First-principles data

NaKTaNbO6 [R3] by PBE (remark: doubtful) → direction-averaged hole mass m_h (harmonic mean) 4.591 m_e
ordered Ba0.5Sr0.5Hf0.5Zr0.5O3 [Pmmm] by vdW-DF2 (remark: doubtful) → direction-averaged hole mass m_h (harmonic mean) 1.328 m_e
GaY2N3 [P3m1] by PBEsol → direction-averaged hole mass m_h (harmonic mean) 2.297 m_e
GeZnSi2O6 [R3] by PBEsol → direction-averaged hole mass m_h (harmonic mean) 1.323 m_e
NbTaLuLaO8 [P2], +2% biaxial strain in the (010) plane by LAK → direction-averaged hole mass m_h (harmonic mean) 1.968 m_e
ordered Cd0.25Zn0.75S [Amm2] by PBEsol → direction-averaged hole mass m_h (harmonic mean) 0.427 m_e
HfSiC2 [R3m] by PBEsol (remark: doubtful) → direction-averaged hole mass m_h (harmonic mean) 1.206 m_e
BaZrO2I2 [P4mm], on the lattice of SrZrO2I2 by PBE+D3(BJ) (remark: doubtful) → direction-averaged hole mass m_h (harmonic mean) 0.664 m_e
Ga2InB3N6 [P3m1], at 4.5 GPa by PBE → direction-averaged hole mass m_h (harmonic mean) 1.011 m_e
Ge3Si3N8 [P-6], +0.5% biaxial strain in the (0001) plane by MS2 (remark: doubtful) → direction-averaged hole mass m_h (harmonic mean) 3.639 m_e
ordered Hf0.5Zr0.5Se2, 2D form by rVV10 → direction-averaged hole mass m_h (harmonic mean) 0.160 m_e
HfGe3O8 [Cmmm] by r2SCAN → direction-averaged hole mass m_h (harmonic mean) 1.587 m_e
Sr2HfTiO6 [P4/mmm] by TPSS (remark: doubtful) → direction-averaged hole mass m_h (harmonic mean) 1.354 m_e
FeAsS [P21/c] by LDA (remark: doubtful) → direction-averaged hole mass m_h (harmonic mean) 0.899 m_e
ordered Ga0.5Al0.5As [Cm], +1.6% uniaxial strain along [100] by TPSS → direction-averaged hole mass m_h (harmonic mean) 0.172 m_e
SnZrSr2O6 [Pmm2] by PBE (remark: doubtful) → direction-averaged hole mass m_h (harmonic mean) 1.355 m_e
SnSSe, sheet, +6% biaxial strain in its plane by PBE+SOC (remark: doubtful) → direction-averaged hole mass m_h (harmonic mean) 1.960 m_e
Sn3Zn2O8 [P63mc], -3% biaxial strain in the (0001) plane, other dimensions held by PBEsol (remark: doubtful) → direction-averaged hole mass m_h (harmonic mean) 2.598 m_e
ordered Mo0.5W0.5O3 [P4mm], -3.6% uniaxial strain along [110] by GLLB-SC (remark: doubtful: the cells may differ in a second way, such as a distortion that only some of them made, so their differences needn't come from the stated change) → direction-averaged hole mass m_h (harmonic mean) 2.180 m_e
Li2TaNbO6 [R-3] by PBE → direction-averaged hole mass m_h (harmonic mean) 1.792 m_e
In2GeSiO7 [Cm], +3% biaxial strain in the (001) plane by PBEsol (remark: doubtful) → direction-averaged hole mass m_h (harmonic mean) 7.173 m_e
ordered Hf0.25Zr0.75O2 [Pmm2] by RPBE (remark: doubtful) → direction-averaged hole mass m_h (harmonic mean) 1.732 m_e
ZrPbO3 [Amm2], +0.8% biaxial strain in the (010) plane by r2SCAN → direction-averaged hole mass m_h (harmonic mean) 0.631 m_e, elastic strain energy 1.137 meV atom⁻¹, half-trace of the in-plane stress tensor (compression negative) 1.773 GPa
HfSi3C4 [P-4m2] by GFN1-xTB (tight binding) (remark: doubtful) → direction-averaged hole mass m_h (harmonic mean) 1.728 m_e